With rev-vdW-DF2 with spin-orbit coupling, we obtain for the SMoSe/SeMoS bilayer of Janus MoSSe in the AbA BcB configuration (anion sites in capitals, lowest plane first, at a biaxial strain of +4%) (remark: not checked against measurements) a K-point splitting of the top two valence bands of 65 meV and a V_top − V_bottom (mean electrostatic potential at each layer's atoms) of -53.7 mV.
With rev-vdW-DF2 with spin-orbit coupling, we obtain for a bilayer of WSSe (S-W-Se from the bottom) on WSSe (Se-W-S from the bottom) in AbA BcB stacking (at +2% biaxial strain, sites lettered from the bottom, anions in capitals) (remark: not checked against measurements) a K-point splitting of the top two valence bands of 84 meV and a V_top − V_bottom (mean electrostatic potential at each layer's atoms) of -77.8 mV.
With HSE06 on r²SCAN+rVV10 geometries, we obtain for a bilayer of H-MoSeTe (Te-Mo-Se from the bottom) on H-MoSeTe (Se-Mo-Te from the bottom) in AbA BcB stacking (stacking notation starts at the bottom, capitals mark anions) (remark: not checked against measurements) a K-point splitting of the top two valence bands of 40 meV and a V_top − V_bottom (mean electrostatic potential at each layer's atoms) of -27.1 mV.
Calculations on a bilayer of H-WSTe (Te-W-S from the bottom) on H-WSTe (S-W-Te from the bottom) in AbA BcB stacking (stacking notation starts at the bottom, capitals mark anions) with HSE06 on r²SCAN+rVV10 geometries (remark: not checked against measurements) yield a K-point splitting of the top two valence bands of 34 meV and a V_top − V_bottom (mean electrostatic potential at each layer's atoms) of -14.6 mV.